First-principles data

Compound	Space group	Method	Minimum optical phonon frequency ω$_{min}$ at the Γ point (imaginary modes negative) [cm-1]
C$_6$H$_{11}$F$_6$N$_2$P	P2$_1$/c	HSE06+D3(BJ)	19.56
ordered Hg$_{0.6}$Zn$_{0.4}$Se	R3m	PET-MAD-S 1.6 (machine-learned potential)	18.73